Simulation summary

Task: estimate the r2SCAN+rVV10 with HSE06 band edges result for a film of C (100) [Fd-3m] on BaSrTi2O6 (110) [I4mm] [perovskite (100)].
Answer: valence band offset (C relative to BaSrTi2O6) 1.78 eV and conduction band offset (C relative to BaSrTi2O6) 3.78 eV

Task: estimate the HSE result for Ba2MgOsO6 (Fm-3m).
Answer: theoretical electronic band gap 0.80 eV

Task: estimate the r²SCAN result for the 197Au Mössbauer spectrum of Y5Ni2Au2 (Cmce).
Answer: gold quadrupole splitting Δ -2.87 mm/s, Au-site Vzz -26.8 ×10²¹ V/m² and Au-site field-gradient asymmetry parameter 0.25

Task: estimate the r2SCAN with HSE06 band edges result for NiSi2 on InAlAs2(001) (remark: this method failed a lab check: a barrier's change between two contacts on one III–V crystal; this method failed a lab check: a barrier's change between two nitrides or other such compounds on Si or Ge).
Answer: n-type Schottky barrier 0.67 eV and p-type Schottky barrier 0.69 eV

Q: What does r2SCAN+rVV10 give for RbCuIrCl6 (C2, no. 5)?
A: The Ir-site Vzz is 3.90 ×10²¹ V/m², the Ir-site field-gradient asymmetry parameter is 0.77, the absolute value of the nuclear quadrupole coupling constant of iridium is 77.0 MHz and the maximum iridium nuclear quadrupole resonance (NQR) frequency is 42.2 MHz.

Task: estimate the r²SCAN result for Ca2IrSn8 (P4/mmm).
Answer: absolute value of the nuclear quadrupole coupling constant of iridium 101 MHz and maximum iridium nuclear quadrupole resonance (NQR) frequency 50.6 MHz

Task: estimate the r2SCAN+rVV10 result for Pa-3 PdSb2(111) on P-31m Ta2N(0001) (remark: the work of separation and contact potential missed their lab checks).
Answer: work function of PdSb2 minus that of Ta2N -0.25 eV

Task: estimate the r2SCAN with HSE06 band edges result for a Pr substitutional on Li (Pr_Li) in LiSi2N3 (Cmc21, no. 36) (in the growth that favours it most).
Answer: formation energy at the VBM for charge state -3 23.09 eV